At the ωB97X-D3(BJ) level, gaseous Sn(OEt)4⁻ (doublet, anion of: tetraethoxotin) shows a Sn Hirshfeld charge of 0.52 e, a least positive Hirshfeld charge on one ethoxo ligand of -0.40 e, a most positive Hirshfeld charge on one ethoxo ligand of -0.36 e, a spin population (Hirshfeld) of the tin atom of 0.54, a lowest Hirshfeld spin population on one ethoxo ligand of 0.04 and a highest Hirshfeld spin population on one ethoxo ligand of 0.19.